| crystal | system | functional | remark | net number of Si atoms deposited per unit area per cycle at 300 °C [atoms/nm²] | net number of Zr atoms deposited per unit area per cycle at 300 °C [atoms/nm²] | net number of Si atoms deposited per unit area per cycle at 400 °C [atoms/nm²] | net number of Zr atoms deposited per unit area per cycle at 400 °C [atoms/nm²] |
|---|---|---|---|---|---|---|---|
| thermal ALD of ZrSi2 on Si-terminated ZrSi2(021) (axes c < a < b) from Zr(N(CH3)2)3Cp, then SiH3CH3 | doses: 10 Pa for 2 s then 100 Pa for 10 s, with 5 s purges | a mean-field microkinetic model on rev-vdW-DF2 (worse than guessing on published processes) | this model missed its lab check; the model has no sink for the precursor's carbon, so any that stays limits growth; no growth of ZrSi2, with solid C favoured; that may be false, as this functional puts deposition too far uphill | 0.00 | 0.00 | 0.00 | 0.00 |